formula & space group & theory & formation energy [eV per atom] \\
\hline
hexagonal Tl$_{4}$CdPt$_{3}$Cs$_{2}$ & P6/mmm & r2SCAN & -0.28 \\
rhombohedral Sn$_{4}$Pb$_{5}$Te$_{10}$ & R$\bar{3}$m & r2SCAN & -0.35 \\